First-principles data

r²SCAN run on VCoSi(11-20) surface in R-3m, No. 166, 3.7 Å thin film (remark: doubtful: the cells may be in different spin or electronic states, so their differences needn't come from the stated change) finished: electron work function = 4.0 eV